4H-SiC, In substituting for C, 4H phase, defect on the C h site, charge state -1, without free-carrier scattering, orientationally averaged
functional: PBEsol (partly with r²SCAN force constants) + T-matrix and Boltzmann transport
remark: the same calculation in r2SCAN missed its lab check on dopants that give free carriers; the defect's scattering is probably a little low; from a small supercell, whose images affect the defect strongly
defect density threshold for 10% suppression of κph at T = 300 K: 1.4e+18 cm⁻³
defect density threshold for 50% suppression of κph at T = 300 K: 3.1e+19 cm⁻³

wurtzite BeO (P6_3mc), Cr substituting for Be, q = -1, 5 unpaired e⁻, directional avg., excl. free-carrier scattering
functional: r²SCAN + T-matrix and Boltzmann transport
remark: this method missed its lab check on dopants that give free carriers; the defect's scattering is probably a little low; leaves out scattering by the defect's spin or reorientation
defect density threshold for 10% suppression of κph at T = 300 K: 5.1e+18 cm⁻³
defect density threshold for 50% suppression of κph at T = 300 K: 6.6e+19 cm⁻³

zinc-blende InAs (F-43m), Zn on In's site, charge -1, no free-carrier scattering
functional: PBEsol (partly with r²SCAN force constants) + T-matrix and Boltzmann transport
remark: the same calculation in r2SCAN missed its lab check on dopants that give free carriers; the defect's scattering is probably a little low; the change in the bonds probably reaches beyond the atoms calculated; the host's gap nearly or wholly closes in this functional
defect density threshold for 10% suppression of κph at T = 300 K: 5.2e+19 cm⁻³

wurtzite ZnO, Hf substituting for Zn, +2 charge state, excluding phonon scattering by free carriers, isotropic average
functional: r²SCAN + T-matrix and Boltzmann transport
remark: this method missed its lab check on dopants that give free carriers; the defect's scattering is probably a little low; the change in the bonds probably reaches beyond the atoms calculated
defect density threshold for 10% suppression of κph at T = 300 K: 6.5e+18 cm⁻³
defect density threshold for 50% suppression of κph at T = 300 K: 1.1e+20 cm⁻³